Formula; Symmetry; Method; Remark; Net magnetic moment [μB/atom]
BZT (barium zinc tantalum oxide); -; DFT-HSE06; -; 0.00
NaYGeO4; Pnma; DFT-r2SCAN; -; 0.00
monoclinic K2MoF5; No. 15; r2SCAN+U; -; 0.00
Ag2CdSiTe3Se; Cm; r2SCAN+rVV10; -; 0.00
trigonal Li7Mg2; No. 164; DFT-r2SCAN; -; 0.00
tetragonal YSc2Pd3; No. 123; DFT-r2SCAN; -; 0.00
rhombohedral LiCa3OsO6; No. 167; DFT-r2SCAN; -; 0.00
hexagonal SrIrSnH2; No. 194; DFT-r2SCAN; -; 0.00
La2NiTiO6; R-3; r2SCAN+U; -; 0.00
Ho3Ni6Al2; Im-3m; DFT-r2SCAN; 4f moments left out; 0.00
orthorhombic Y4Co3Cu; No. 25; DFT-r2SCAN; -; 0.00
cubic Ni3ZnC; No. 221; DFT-r2SCAN; the magnetic order is undecided; 0.07
triclinic BiCoO(AsO4); No. 2; r2SCAN+U; -; 0.00
orthorhombic HfSBr; No. 59; r2SCAN+rVV10; -; 0.00
defect chalcopyrite cadmium indium telluride; No. 82; DFT-r2SCAN; -; 0.00
AgZnInTe3; I-42d; DFT-r2SCAN; -; 0.00
monoclinic Ba2NbN3; No. 15; DFT-r2SCAN; -; 0.00
hexagonal LaRh6Si4; No. 187; DFT-r2SCAN; -; 0.00
triclinic Cu2Cd3(AsO4)4; No. 1; r2SCAN+U; -; 0.00
matlockite-type BaBrF; P4/nmm; DFT-r2SCAN; -; 0.00
CsO3; P21/c; DFT-HSE06; the magnetic order is undecided; 0.00
rhombohedral PbSe2 (lead diselenide); No. 166; r2SCAN+rVV10; -; 0.00
orthorhombic BiMg2O2(PO4); No. 63; DFT-r2SCAN; -; 0.00
antiperovskite Ce3InC; -; r2SCAN+rVV10; -; 0.50